With r2SCAN+rVV10, we obtain for the (111) surface of L12 Mn3Sb in No. 221 (thickness t = 6.5 Å) a surface energy γ of 1.11 J/m^2.